First-principles data

FeIn2F4 [No. 139]; r²SCAN (remark: doubtful); density of states within about 0.2 eV of the Fermi level: 0.562 states/eV per atom
Mn3TeO6 [No. 146]; GGA-PBEsol (remark: doubtful); density of states within about 0.2 eV of the Fermi level: 0.088 states/eV per atom; spin polarisation near the Fermi level: -50.11 %
ZrCu [No. 63], +3% biaxial strain in the (100) plane, other dimensions held; MS2; density of states within about 0.2 eV of the Fermi level: 1.004 states/eV per atom; mean Fermi velocity: 2.340 10⁵ m/s
Bi8AuPd [No. 21], on the lattice of PdAuSn8; r²SCAN; density of states within about 0.2 eV of the Fermi level: 0.506 states/eV per atom
Pt2Mo-type Ni2V [No. 71], +1% uniaxial strain along [100]; WC; density of states within about 0.2 eV of the Fermi level: 0.881 states/eV per atom; mean Fermi velocity: 3.359 10⁵ m/s
TiGeSi [No. 43]; r²SCAN; density of states within about 0.2 eV of the Fermi level: 0.337 states/eV per atom
HfCo2Si2 [No. 139], at 8 GPa; GGA-PBE; density of states within about 0.2 eV of the Fermi level: 0.482 states/eV per atom
W7Nb [P-4m2], -0.8% uniaxial strain along [100]; LAK (remark: doubtful); density of states within about 0.2 eV of the Fermi level: 0.455 states/eV per atom